First-principles data

crystal; space group; system; method; remark; result
hafnium silicate (HfSiO4); I4_1/amd; chlorine interstitial; r²SCAN with HSE06 band edges; "a lower state may be missing; a charge may not be stable; the host's gap may be too narrow; the carriers probably lie mostly on the host's atoms"; "transition level above valence band (0/-1) 2.67 eV; transition level below conduction band (0/-1) 4.58 eV"
extra Co atom in porous OSG (SiCOH) with CH3:Si = 2:3; -; charge state +1, E_F at midgap, averaged over the lowest-energy site of each cell; HSE06 on r²SCAN geometries; "not checked against measurements; the glass is a bond-switching model"; solution energy (against a free Co atom) -1.56 eV
P-doped Si3Ge (P-4m2, 3.12% of Ge sites substituted, 3.8×10²⁰ cm⁻³); -; ordered alloy, periodically repeated neutral dopants, lattice constants fixed at the undoped r2SCAN values, no SOC; HSE06 on r²SCAN geometries; this method missed its lab check; "optical effective mass along c (undoped host with as many electrons in rigid bands) 0.350 m_e; optical effective mass perpendicular to c (undoped host with as many electrons in rigid bands) 0.470 m_e"
gaseous RuH2(CO); -; name: carbonyldihydridoruthenium; ωB97M-V//ωB97X-D3(BJ); not checked against measurements; "vertical ionization energy 8.52 eV; vertical electron affinity 0.39 eV; adiabatic electron affinity 1.01 eV; anion vertical detachment energy 2.36 eV"
Al(CH3)2 adsorbed on the W(110) surface; -; -; rev-vdW-DF2; "this method missed its lab check; some starts fell apart, so it may be short-lived"; formation energy (against Al(s), CH4(g) and H2(g)) -0.28 eV
hydroxylated (-111) surface of monoclinic HfO2 with 2.3 terminal and 2.3 bridging OH groups per nm²; -; "Hf atom (in C9H24HfN3O3; bonded to 3 N, and to 2 O of the surface) of the adsorbed product of the step O-Hf(NEtMe)3* + O3 → O-Hf(NEtMe)2(NMeCHMe-OOOH)* (earlier: Hf(NEtMe)4 binds at O-H and loses NEtMe as HNEtMe), at a coverage of 0.76/nm²"; r²SCAN ΔSCF on r²SCAN+rVV10 geometries; "its lab check passed, but had no case like this; the product may have lower forms; less sure for a transition metal in a compound"; "core-level Hf 4f7/2 binding-energy shift (relative to the substrate's own line) -0.50 eV; initial-state part of the Hf 4f7/2 shift (relative to the substrate's own line) -0.48 eV; final-state (screening) part of the Hf 4f7/2 shift (relative to the substrate's own line) -0.02 eV"
low-density non-crystalline InGaZnO4 (mass density 5.53 g/cm³); -; "O atom (bonded to 2 In and 1 Ga; 2.47 Å from the defect) at interstitial H (charge -1; as a hydroxyl; nearest metals Zn at 2.5 Å, Zn at 2.5 Å, In at 2.6 Å, Ga at 2.7 Å and Ga at 2.9 Å)"; LAK on r²SCAN geometries; "such values missed their lab check; a learned potential made the glass; metals trap two of the electrons, and in HSE06 such forms are almost never as stable as charge +1"; quadrupole coupling C_Q of ¹⁷O 4.77 MHz
m-HfO2 (space group P21/c) with uncompensated oxygen vacancies at 1.56% of oxygen sites; -; constrained to polar-phase (111) (ε_biaxial = +2%), own most stable orientation, Hf32O63 per cell; LDA; not checked against measurements; calculated band gap (counting any defect levels) 1.61 eV
zincblende boron phosphide; -; carbon incorporated on the boron sublattice, charge state +1, free-carrier scattering neglected, defect concentration 1 × 10²⁰ cm⁻³; PBEsol (partly with r²SCAN force constants) + T-matrix and Boltzmann transport; the same calculation in r2SCAN missed its lab check on dopants that give free carriers; "lattice thermal conductivity at 200 K 879 W/(m K); lattice thermal conductivity at 400 K 314 W/(m K); lattice thermal conductivity at 600 K 190 W/(m K)"
isolated C⁰–Sc⁰ atom pair; -; lowest electronic state found, relative to the separated-atom limit; scalar-relativistic LDA; not checked against measurements; "interaction energy (0.8 Å apart) 58.61 eV; interaction energy (0.9 Å apart) 31.54 eV; interaction energy (1 Å apart) 16.14 eV; interaction energy (1.1 Å apart) 7.409 eV; interaction energy (1.2 Å apart) 2.329 eV; interaction energy (1.3 Å apart) -0.767 eV"
AlH(CH3)2Cl on the mixed aluminum/iridium-terminated IrAl (110) surface; -; -; rev-vdW-DF2; a bond is so stretched that an adsorbate may be little more than its pieces; Al-Cl bond length within the adsorbate 2.28 Å
surface reaction HI(ads) + Cl(ads) → HCl(ads) + I(ads) on Ru(0001) bearing 7.9 preadsorbed Cl per nm²; -; slab cell with a surface area of 1.02 nm²; rev-vdW-DF2; the barrier may be too high, as the path starts above the reactants' lowest state; "I-H distance in the transition state (breaking bond) 1.81 Å; H-Cl distance in the transition state (forming bond) 1.68 Å; magnitude of the transition state's imaginary frequency (rigid slab) 136 cm-1; net Bader charge on the adsorbate in the transition state -0.23 e; zero-point correction to the forward barrier -0.03 eV"